First-principles data

compound, symmetry, case, observed, functional, remark, result
ε-CoSi(0 0 1), -, 8.8 Å slab, -, LAK, doubtful: it includes the strain energy of another functional's geometry, specific surface energy 1.91 J/m^2
ordered In₀.₅Ga₀.₅P₀.₂₅As₀.₅Sb₀.₂₅, Pmm2, -, -, PBE, doubtful: it includes the strain energy of another functional's geometry, mixing energy relative to In₄PAs₂Sb and Ga₄PAs₂Sb in the Pmm2 structure 22.25 meV atom⁻¹
AlAg, P4/mmm, "neutral silver antisite on the aluminum site (Ag_Al) (next to 12 Al), Ag-rich limit, 24-atom supercell", -, r2SCAN, doubtful, formation energy E_f 0.29 eV
PbGe₄C₅, R3m, -, -, PBEsol, -, harmonic mean of the directional hole effective masses 0.406 m0
ordered Ga₀.₅Al₀.₅As₀.₅Sb₀.₅(112̄0), P3m1, 8.5 Å slab, -, PBE, -, E_vac − E_VBM 5.08 eV
ZrTiO4, C2/m, "(100) surface, 12.2 Å film", -, PBEsol, -, mean nearest-neighbour (NN) spacing 1.902 angstrom; slab thickness between the outermost nuclei 10.44 angstrom; shortest interatomic contact 1.725 angstrom
ordered Al₀.₅In₀.₅GaO₃, R3, -, -, MACE-MPA-0 (machine-learned potential), -, bulk modulus B 184 GPa
HfWO4, P4/mmm, "(101) surface, 11.5 Å film", -, PBE, -, density of states N(E) averaged over approximately E_F ± 0.2 eV 0.555 states/eV per atom
YInSc₂Ga₂N₆, C2, -, -, PBE, -, unit-cell parameter a 5.628 angstrom; lattice parameter b 9.605 angstrom; c 5.624 angstrom; theoretical density 6.041 g/cc; mean nearest-neighbour (NN) spacing 2.186 angstrom; average distance d_avg from Ga to the 6 nearest atoms 2.235 angstrom
ordered InP₀.₅As₀.₂₅Sb₀.₂₅, Pmm2, -, -, PBEsol, -, enthalpy of formation -0.14 eV per atom
Li₃AlGa₂O₆, C2/m, -, -, HSE06@PBE, -, calculated band gap 6.28 eV
rhombohedral LaAlO3, R-3c, "(11-20) surface, 5.4 Å film", -, PBEsol, -, E_vac − E_VBM 5.87 eV
TaNb, Cmme, "(010) surface, 9.4 Å film", -, optB88-vdW, doubtful: it includes the strain energy of another functional's geometry, specific surface energy 2.34 J/m^2
MgHf2O5, Cmcm, "(001) surface, 5.2 Å film", -, r2SCAN, -, specific surface energy 1.99 J/m^2
ordered Ga₀.₈Al₀.₂P(1 0 0), I4̄m2, 7.7 Å slab, -, PBE+D3(BJ), -, E_vac − E_VBM 5.44 eV
C40 VSi₂(0001), P6₂22, 4.2 Å slab, "bulk VSi2 (P6222): band gap = 0 eV (a metal, no gap)", r2SCAN, -, calculated band gap 0.00 eV